Simulation summary

Q: What does DFT-PBEsol give for YInAl2O6 (space group R32) (remark: doubtful: the cell and its end members may not have kept one structure)?
A: The mixing energy relative to YAlO3 and InAlO3 in the R-3c structure is 12.98 meV atom⁻¹.